Relaxed structures from a DFT study of Mg on Al's site next to Sc on Al's site in AlN (P63mc)

They can include metastable forms, forms that only their symmetry keeps from distorting, and reference structures, such as a clean host or a free molecule. Many lattices were held, and may come from another functional. Learned potentials proposed many of the starting structures, and made any amorphous part.

A supercell with the defect (78 Al, 1 Mg, 80 N and 1 Sc atoms, charge -1), relaxed in r2SCAN:
160
Lattice="-12.4285 0 0 6.2142 -5.3817 9.9579 -1.5536 13.4542 0" pbc="T T T"
Al -9.325 1.816 0
Al -3.109 1.803 0
Al -10.872 4.482 0
Al -7.757 4.492 -0.001
Al -1.56 4.492 0.001
Al -12.423 7.169 0
Al -9.315 7.165 0.005
Al -6.213 7.179 0
Al -3.12 7.16 0.001
Al -6.222 12.559 0.004
N -1.708 -0.802 1.848
N -1.551 9.678 1.845
N -7.739 -0.896 1.902
N -4.689 -0.891 1.901
N -9.299 1.828 1.905
N -6.217 1.799 1.898
N -3.13 1.827 1.899
N -0.004 1.8 1.906
N -10.869 4.478 1.903
N -7.759 4.498 1.902
N -4.673 4.485 1.898
N -1.557 4.483 1.9
N -3.127 7.136 1.9
N 0.018 7.136 1.899
N -9.316 7.168 1.905
N -6.214 7.18 1.9
N -10.872 9.857 1.906
N -7.766 9.863 1.903
N -4.658 9.869 1.901
N -10.745 -0.82 1.993
Sc -1.558 11.655 2.409
Al -10.847 0.931 2.501
Al -7.769 0.895 2.484
Al -4.667 0.903 2.485
Al -1.582 0.936 2.485
Al -9.308 3.6 2.493
Al -6.219 3.586 2.49
Al -3.117 3.603 2.489
Al -0.001 3.59 2.489
Al -10.863 6.264 2.494
Al -7.761 6.284 2.497
Al -4.676 6.268 2.496
Al -1.553 6.272 2.486
Al -3.119 8.923 2.483
Al 0.018 8.924 2.484
Al -9.32 8.964 2.49
Al -6.213 8.969 2.493
Al -10.837 11.667 2.502
Al -7.77 11.659 2.494
Al -4.701 11.674 2.487
N -9.3 -1.803 4.412
N -6.209 -1.794 4.392
N -3.111 -1.79 4.388
N -7.767 0.896 4.39
N -4.66 0.898 4.389
N -1.557 0.904 4.391
N 1.556 0.923 4.411
N -9.315 3.597 4.395
N -6.217 3.586 4.389
N -3.108 3.593 4.387
N -0.002 3.595 4.391
N -7.762 6.282 4.397
N -4.669 6.278 4.396
N -1.554 6.278 4.385
N 1.558 6.277 4.393
N -9.319 8.964 4.39
N -6.212 8.967 4.393
N -3.108 8.964 4.382
N 0.002 8.964 4.389
N -0.008 -1.799 4.503
Al -7.761 -0.897 4.987
Al -4.661 -0.896 4.983
Al -1.563 -0.889 5.001
Al 1.566 -0.889 4.972
Al -9.315 1.801 4.983
Al -6.215 1.792 4.978
Al -3.11 1.799 4.98
Al -0.001 1.8 4.983
Al -7.764 4.49 4.989
Al -4.663 4.482 4.979
Al -1.556 4.487 4.98
Al 1.554 4.484 4.98
Al -9.317 7.174 4.987
Al -6.216 7.177 5.009
Al -3.108 7.173 4.977
Al 0 7.172 4.979
Al -7.768 9.867 4.978
Al -4.655 9.869 4.976
Al -1.554 9.852 5.001
Al 1.556 9.863 4.982
N -6.221 -3.579 6.863
N -3.095 -3.58 6.864
N 0.001 -3.602 6.896
N 3.103 -3.589 6.881
N -7.764 -0.893 6.884
N -4.66 -0.898 6.881
N -1.562 -0.886 6.894
N 1.563 -0.891 6.882
N -6.213 1.788 6.876
N -3.108 1.794 6.878
N -0.003 1.798 6.883
N 3.111 1.792 6.879
N -7.767 4.48 6.884
N -4.658 4.472 6.863
N -1.556 4.485 6.879
N 1.551 4.482 6.875
N -9.325 7.177 6.882
N -6.218 7.175 6.913
N -3.1 7.178 6.863
N -0.002 7.174 6.872
Al 0.002 -1.794 7.45
Al -6.214 -1.793 7.475
Al -3.106 -1.794 7.478
Al 3.108 -1.792 7.466
Al -7.767 0.898 7.472
Al -4.659 0.895 7.471
Al -1.555 0.902 7.476
Al 1.554 0.897 7.465
Al -6.207 3.584 7.464
Al -3.109 3.587 7.475
Al -0.002 3.59 7.472
Al 3.103 3.583 7.467
Al -7.781 6.271 7.517
Al -4.642 6.265 7.48
Al -1.556 6.281 7.472
Al 1.547 6.277 7.465
Al -6.212 8.996 7.48
Al -3.112 8.963 7.476
Al 0.001 8.964 7.475
Al 3.11 8.976 7.465
N -4.659 -4.334 9.325
N -4.537 6.203 9.324
N -1.556 -4.486 9.374
N 1.554 -4.482 9.374
N 4.656 -4.464 9.356
N -6.227 -1.766 9.372
N -3.091 -1.766 9.372
N 0.001 -1.796 9.36
N 3.103 -1.786 9.367
N -4.655 0.893 9.368
N -1.545 0.9 9.373
N 1.544 0.89 9.365
N 4.657 0.902 9.372
N -6.2 3.571 9.354
N -3.091 3.561 9.372
N -0.001 3.587 9.37
N 3.078 3.553 9.355
N 4.545 6.21 9.397
N -1.535 6.277 9.365
N 1.517 6.274 9.353
Al 4.645 4.433 9.928
Mg -6.18 7.198 9.916
Al 3.059 7.188 9.929
Al -6.208 -3.569 9.953
Al -0.005 -3.588 9.954
Al 1.547 -0.9 9.953
Al -4.644 4.48 9.952
Al -1.555 4.486 9.956
Al 1.552 4.487 9.952
Al -3.098 7.16 9.955
